Simulation summary

crystal; space group; case; functional; remark; result; measured
zincblende zinc telluride; -; -; HSE06@PBE; -; theoretical direct band gap 2.202 eV; band gap 2.3 eV (bulk)
CsAgF2; P4/mmm; -; PBE; -; "lowest optical phonon frequency at Γ (imaginary shown as negative) -161.5 1/cm; relative permittivity εr (electronic contribution, averaged over directions) 2.986"; -
HfTi3Si4; Pm; -1% (001) biaxial strain; LDA; -; near-Fermi-level density of states (DOS, window half-width ≈ 0.2 eV) 0.305 states/eV per atom; -
B2NP; P-6m2; at 1 GPa; GFN1-xTB (tight binding); doubtful: it relaxed to a cell whose proportions differ from the given one's by over 8%; conduction-band effective mass 1.03 m_0; -
HfZr3O8; I-42m; +2.25% (001) biaxial strain, out-of-plane dimension fixed; PBE; -; "E(ε) − E(0) 18.78 meV/atom; mean biaxial stress (tension positive) 11.37 GPa"; -
Ga3Al2P5; R3m; -; PBE; -; theoretical electronic band gap 1.56 eV; -
SnF2Br2; Cmmm; -; rVV10; without LO-TO splitting; highest optical phonon frequency at Γ 397 1/cm; -
BaHgF4; R-3m; at 8 GPa; PBEsol; -; volume change -8.081 %; -
Sn3GeO8; Cmmm; +1% [010] uniaxial strain; PBE; -; conduction-band effective mass 0.16 m_0; -
Mo2S3Se; P3m1; -; PET-MAD-S 1.6+D3(BJ) (machine-learned potential); -; atomic volume 18.5 Å³ per atom; -
Pb2ZrSnO6; P4mm; -; SevenNet-l3i5 (machine-learned potential); -; lowest optical phonon frequency at Γ (imaginary shown as negative) -73.47 1/cm; -
W2Nb; Fmmm; -; LDA; -; "near-Fermi-level density of states (DOS, window half-width ≈ 0.2 eV) 0.459 states/eV per atom; mean magnitude of the group velocity on the Fermi surface 7.973 10⁵ m/s"; -
RbC8; Fddd; at 4 GPa; r2SCAN; -; atomic volume 12.5 Å³ per atom; -
Sn2Pb5Si; P3m1; -; PET-MAD-S 1.6 (machine-learned potential); -; lowest optical phonon frequency at Γ (imaginary shown as negative) 18.35 1/cm; -
Ge3Sn; P-4m2; -; PET-OMAD-S (machine-learned potential); -; "polycrystalline shear modulus in the Voigt-Reuss-Hill approximation 28.09 GPa; Hill-averaged Young's modulus 71.89 GPa; single-crystal elastic constant C11 95.96 GPa; single-crystal elastic constant C12 25.52 GPa; single-crystal elastic constant C13 41.78 GPa; single-crystal elastic constant C33 79.34 GPa"; -
MnFeNi6; Cmmm; -; PBEsol; -; magnetic moment per atom 1.21 μB per atom; -